hybrid DFT (HSE06) run on O vacancy near the nitrided SiO2/4H-SiC interface (polar faces), in amorphous SiO2, 4.3 Å from interface 2 (nitrided SiO2 on C-face 4H-SiC(000-1)), site bonded to 2 Si (remark: one site in one model; this method missed its lab check) finished: isotropic 29Si hyperfine parameter at the most spin-polarized atom in charge state +1 = -1177.9 MHz